Calculated properties

Crystal	Space group	Case	Method	Remark	Result
trigonal Hf<sub>2</sub>ZrSn<sub>2</sub>S<sub>10</sub>	#164	-	rev-vdW-DF2	-	volume 22.5 Å³/atom
monoclinic La<sub>3</sub>Ru<sub>2</sub>Pb<sub>3</sub>	#12	-	WC	-	density of states within about 0.2 eV of the Fermi level 0.619 states/eV per atom
tetragonal CuPO<sub>3</sub>	#136	-	DFT-HSE06	-	calculated band gap 2.40 eV
Zr2TiCo3Cu6	Fmmm	+0.8% biaxial strain in the (001) plane	EAM (force field)	doubtful: it relaxed to a cell whose proportions differ from the given one's by over 8%	energy relative to the unstrained cell 1.162 meV/atom; mean in-plane stress, positive in tension 1.751 GPa